DFT results

We ran r2SCAN+rVV10 on the reaction SiCl2* → SiCl* + Cl* (decomposition of an adsorbed fragment; the group's Cl moves to a surface Ge atom that is two bonds from its site) bridging the two atoms of one dimer (Ge and Ge) on otherwise clean Ge(001)-2×1 (2.56 nm² cell) (remark: this method missed its lab check on barriers) and found that its activation barrier is 0.85 eV and its reverse barrier is 0.53 eV.
When the etch step (*Ge)GeF3 + *Ge-F → *Ge + *Ge + GeF4(g) (GeF4 leaving, with a neighbour's F; once the site has reacted with 2 F2) on Si0.5Ge0.5(100)-(2×1) with one F per dimer atom (1.22 nm² cell) is calculated with HSE06-D3(BJ)//r2SCAN+rVV10 (remark: r2SCAN+rVV10 missed its lab check on barriers; a higher saddle may lie on the way; one random arrangement of the alloy; the saddle covers only a later part of the step), the activation barrier is 1.54 eV and the overall barrier (largest rise from any state to a later one, desorption included) is 1.54 eV.
We ran rev-vdW-DF2//r2SCAN+rVV10 on the reaction O-GaEt2* + H2O2 → O-GaEt(OOH)* + C2H6 (co-reactant's ligand exchange; following O-H* + GaEt3 → O-GaEt2* + C2H6; the grafted Ga is bonded to one O and one OH of the surface) on α-cristobalite SiO2(101) surface with 4.9 single silanol groups/nm² (1.63 nm² cell) (remark: r2SCAN+rVV10 missed its lab check on barriers) and found that its activation barrier (from the adsorbed state) is 1.00 eV, its transition-state energy (relative to the separated reactants) is 0.24 eV and its reverse barrier (from the adsorbed products) is 1.13 eV.
We ran r2SCAN+rVV10 on the etch step *NH2 + *NH → *N + NH3(g) (NH3 forming from NH2 and a neighbouring NH; once the site has reacted with 3 HBr) on bare AlN(10-10) (0.93 nm² cell) (remark: not checked against measurements; the initial surface may have a lower form) and found that its activation barrier is 3.14 eV and its reverse barrier (from the adsorbed products) is 0.30 eV.